Q: What does rev-vdW-DF2 give for Rh(CH2CHCH2)(CO)2* + O* -> Rh(CO)2* + CH2CH(CH2)O* on Rh (211) (remark: a lower path, on which other bonds change too, may exist)?
A: The Rh-C distance in the transition state (breaking bond) is 3.04 Å, the C-O distance in the transition state (forming bond) is 1.85 Å, the magnitude of the transition state's imaginary frequency (rigid slab) is 345 cm-1, the net Bader charge on the adsorbate in the transition state is -1.04 e and the zero-point correction to the forward barrier is -0.05 eV.